Ba$_3$Cu$_2$O$_5$ [Immm] | HSE06 | computed E$_g$^dir 2.78 eV
CuIn$_2$S$_3$Cl [R$\bar{3}$m] | HSE06 | computed E$_g$^dir 1.46 eV | computed electronic band gap E$_g$ with SOC included 1.42 eV
λ-neodymium orthoborate | HSE06 (remark: 4f levels left out) | computed E$_g$^dir 6.38 eV
TlPbTmCl$_6$ [P$\bar{3}$1c] | HSE06 (remark: 4f levels left out) | computed E$_g$^dir 4.97 eV
FrCmCl4 [P-1] | HSE06 | computed E$_g$^dir 5.97 eV | computed electronic band gap E$_g$ with SOC included 5.44 eV
strontium metavanadate [P$\bar{3}$1m] | r2SCAN | computed E$_g$^dir 1.99 eV
perovskite LaErO$_3$ | HSE06 (remark: 4f levels left out) | computed E$_g$^dir 6.40 eV
CeMnON [Pmc2$_1$] | HSE06 | computed E$_g$^dir 1.40 eV
chromium pentafluoride [Pnma] | HSE06 | computed E$_g$^dir 3.10 eV
ordered Cs$_{0.5}$Rb$_{0.5}$ZnAs [P$\bar{3}$m1] | HSE06 | computed E$_g$^dir 1.11 eV | computed electronic band gap E$_g$ with SOC included 1.03 eV
LaAsS$_3$ [Pna2$_1$] | HSE06 | computed E$_g$^dir 1.84 eV | computed electronic band gap E$_g$ with SOC included 1.78 eV
PrSi$_2$P$_6$ [Cmc2$_1$] | HSE06 (remark: 4f levels left out) | computed E$_g$^dir 1.46 eV